Calculated properties

formula & case & functional & remark & AR_↑ [fΩ m²] & RA_↓ [fΩ m²] \\
\hline
manganese occupying nickel sites at a Σ7 (321)/[$\bar{1}$11] symmetrical tilt boundary in NiAl with the CsCl structure & boundary loaded with 1.09 solute atoms per nm² & LDA + Landauer transport & the same calculation in r2SCAN missed its lab check on pure metals' clean boundaries; what a magnetic solute adds depends strongly on the functional; may not be converged & 1.39 & 1.75 \\